Computed values

NbW2MoC4 (space group Cmm2) by PBEsol (remark: without LO-TO splitting) -> ω_max(Γ) 665 cm-1
MgHgS2 (space group R-3m), at 4 gigapascals by HSE06 -> length of lattice vector a 3.815 Å, cell parameter along the c axis 21.34 Å, crystallographic density Dx 5.353 g/cm³, average nearest-neighbour interatomic distance 2.356 Å, minimum first-shell distance around S 2.295 Å, maximum first-shell S–neighbour separation r_max 2.539 Å
Mg2HgZn3Te6 (space group P3m1) by r2SCAN+rVV10 -> me* 0.10 m₀
Mg3NBi (space group Pm-3m) by r²SCAN -> mh* (harmonic average over directions) 0.161 m₀
SrZn2GaSi (space group I4mm) by PET-OMat-S (machine-learned potential) -> ΔHf -0.35 eV/atom
Mg6GeO8 (space group Fm-3m) by PBEsol -> me* 0.36 m₀
GaB4As4Sb (space group Imm2) by PBEsol -> Debye characteristic temperature from elastic data 519.6 K
NaKBr2 (space group Fm-3m) by LAK -> volume 28.3 Å^3/atom
Ti3C2N (space group I4/mmm) by SCAN -> density of states within about 0.2 eV of the Fermi energy 0.247 states/eV per atom
MgZnHg2O4 (space group P-1) by HLE17 -> me* 0.44 m₀
ZnBe4SSe4 (space group I-4m2) by r²SCAN -> calculated bandgap energy 2.92 eV
Hg2Te2Se3S (space group Cm), +0.75% biaxial strain in the (001) plane by r2SCAN+D3(BJ) -> length of lattice vector a 14.38 Å, b lattice parameter 3.975 Å, cell parameter along the c axis 7.770 Å, crystallographic density Dx 7.070 g/cm³, average nearest-neighbour interatomic distance 2.555 Å, minimum first-shell distance around Se 2.516 Å
NaSr4B3N6 (space group Im-3m) by r²SCAN -> average lattice thermal conductivity at 300 K 4.025 W/(m·K), isotopically pure lattice thermal conductivity κ_pure at 300 K, averaged over x, y and z 4.035 W/(m·K)
MgCdSTe (space group Pmm2), -4.5% biaxial strain in the (001) plane, other dimensions held by PBEsol -> strain energy per atom 41.87 meV per atom, mean biaxial stress (tension positive) -5.733 GPa
dhcp palladium (space group P63/mmc), under uniaxial strain of +1.6% in the [11-20] direction by r²SCAN (remark: without LO-TO splitting) -> ω_max(Γ) 220 cm-1
Co4AlGa2Ge (space group Pmmm) by PBEsol -> bulk modulus B 195 GPa
TlGa4AlP6 (space group P3m1) by HISS (remark: without LO-TO splitting) -> ω_max(Γ) 478 cm-1
InGa5Al2O12 (space group P1) by HSE06 -> crystallographic density Dx 5.897 g/cm³, average nearest-neighbour interatomic distance 1.904 Å, length of lattice vector a 5.771 Å, b lattice parameter 5.826 Å, cell parameter along the c axis 5.945 Å, mean In–neighbor distance (6 nearest neighbors) 2.145 Å
zirconium(IV) selenide (ZrSe2) (space group Cmc21) by HSE06+D3(BJ) -> calculated bandgap energy 0.74 eV [experimental value: ZrSe2 (1T, P-3m1): band gap 1.1 eV]
strontia (SrO) (space group P42/mnm) by SCAN -> calculated bandgap energy 2.58 eV [experimental value: SrO (Fm-3m): band gap 5.77 eV]
ScIn2GaN4 (space group C2/m), +3% biaxial strain in the (010) plane by PBEsol -> strain energy per atom 23.19 meV per atom, mean biaxial stress (tension positive) 10.26 GPa
K3AgZn2Se4 (space group Cm) by PBEsol -> volume 26.7 Å^3/atom
KAu2P2 (space group I4/mmm) by PBEsol -> volume 19.2 Å^3/atom
P2Se (space group P21/m) by LDA -> volume 19.6 Å^3/atom
VRh3 (space group Pm-3m), under uniaxial strain of -2.4% in the [001] direction by PET-MAD-S 1.6 (machine-learned potential) -> lowest zone-center optical phonon frequency (negative if imaginary) 141.9 cm-1
Mg3Hg2ZnSe6 (space group P3m1) by HSE06 -> calculated bandgap energy 1.04 eV
Mg2HgTe3 (space group Cc) by HSE06 -> length of lattice vector a 7.952 Å, b lattice parameter 13.77 Å, cell parameter along the c axis 7.970 Å, crystallographic density Dx 5.106 g/cm³, average nearest-neighbour interatomic distance 2.803 Å, conventional-cell β 109.6 °
LuSc3S4F4 (space group I4mm), +2.25% equibiaxial strain in (110), other strain components zero by HISS+SOC -> calculated direct band gap 2.212 eV, strain energy per atom 11.78 meV per atom, mean biaxial stress (tension positive) 5.511 GPa
InBN2 (space group P-4m2) by optB88-vdW -> volume 10.2 Å^3/atom
ScRhNiLi (space group F-43m) by PET-OMat-S (machine-learned potential) -> ΔHf -0.42 eV/atom
Na2ThBr6 (space group P-31m) by MACE-MPA-0+D3(BJ) (machine-learned potential) -> Voigt–Reuss–Hill shear modulus 6.65 GPa, polycrystalline Young's modulus (Hill) 16.86 GPa, elastic constant C11 24.85 GPa, elastic constant C12 6.71 GPa, elastic constant C13 5.62 GPa, elastic constant C33 23.10 GPa
AlSiCN (space group P3m1), under uniaxial strain of -0.8% in the [11-20] direction by LDA -> volume 10.2 Å^3/atom